First-principles data

We ran optB88-vdW on 4Hb-TaSe2 (P63/mmc) and found that its density of states within about 0.4 eV of the Fermi level is 0.553 states/eV per atom.
When a substitutional aluminum impurity at the gallium site in KIn₂Ga₂ (I4/mmm) (25% Al substitution) is calculated with r2SCAN meta-GGA, the density of states within about 0.4 eV of the Fermi level is 0.295 states/eV per atom.
We ran vdW-DF-C09 on AlB2-type yttrium diboride (P6/mmm) and found that its density of states within about 0.4 eV of the Fermi level is 0.344 states/eV per atom.
When a substitutional vanadium impurity at the titanium site (site 1 of 2) in ordered Hf₀.₂₅Zr₀.₂₅Ti₀.₅N (I4̄m2) (substituted fraction x = 1/8) is calculated with r2SCAN meta-GGA, the density of states within about 0.4 eV of the Fermi level is 0.380 states/eV per atom, the spin polarisation near the Fermi level is -0.82 %, the net spin moment of the cell is 1.375 μB and the largest spin moment on one atom is 1.609 μB.
When a substitutional chlorine impurity at the carbon site in TiNbInC (P6̄m2) (substituted fraction x = 1/8) is calculated with r2SCAN meta-GGA, the density of states within about 0.4 eV of the Fermi level is 0.473 states/eV per atom.
We ran r2SCAN meta-GGA on a neutral vacant tungsten site (site 2 of 2) in ordered W₀.₇₅Mo₀.₂₅Si₂ (Pmmm) (calculated in a cell of 24 atoms) and found that its density of states within about 0.4 eV of the Fermi level is 0.133 states/eV per atom.
We ran PW91 on a neutral zirconium self-interstitial in ZrGeSb (P4/nmm) (calculated in a cell of 24 atoms) and found that its density of states within about 0.4 eV of the Fermi level is 0.308 states/eV per atom.
When In₄Sn₃Pb (I4̄2m) is calculated with optB88-vdW, the density of states within about 0.4 eV of the Fermi level is 0.538 states/eV per atom.
When Si3C (P-4m2) (under +1.2% of biaxial strain in the (001) plane) is calculated with DFT (PBEsol), the density of states within about 0.4 eV of the Fermi level is 0.141 states/eV per atom.
We ran DFT (PBEsol) on a neutral vacant yttrium site (next to 3 Ge) in ordered Y₅Ge₁.₅Si₁.₅ (P6̄2m) (calculated in a cell of 32 atoms) and found that its density of states within about 0.4 eV of the Fermi level is 0.702 states/eV per atom.
We ran rVV10 on Ta₃MoW₂N₆ (P3) (remark: doubtful: the average over energy may be far from the value at the Fermi level itself, and can even change the other way) and found that its density of states within about 0.4 eV of the Fermi level is 0.438 states/eV per atom.
When a neutral vacant manganese site in CrMnO₄ (Cmmm) (calculated in a cell of 24 atoms) is calculated with PW91, the density of states within about 0.4 eV of the Fermi level is 0.343 states/eV per atom, the spin polarisation near the Fermi level is -32.83 %, the net spin moment of the cell is 4.383 μB and the largest spin moment on one atom is 2.479 μB.
We ran DFT-LDA on ordered In₀.₅Ga₀.₅As₀.₅Sb₀.₅ (P3m1) and found that its density of states within about 0.4 eV of the Fermi level is 0.141 states/eV per atom.
We ran r2SCAN+rVV10 on a substitutional vanadium impurity at the titanium site in ordered Hf₀.₅Ti₀.₅H₂ (R3̄m) (substituted fraction x = 1/4) and found that its density of states within about 0.4 eV of the Fermi level is 0.411 states/eV per atom.
When a neutral vacant niobium site (site 2 of 2) in ordered Ta₀.₄Nb₀.₆N (P6̄m2) (calculated in a cell of 40 atoms) is calculated with r2SCAN+SOC, the density of states within about 0.4 eV of the Fermi level is 0.192 states/eV per atom.
We ran DFT-LDA on Bi substituting for Te (next to 2 Hf and 1 Ta) in HfTaTe4 (P2/m) (1 in 16) (remark: doubtful: the cells may differ in a second way, such as a distortion that only some of them made, so their differences needn't come from the stated change) and found that its density of states within about 0.4 eV of the Fermi level is 0.484 states/eV per atom.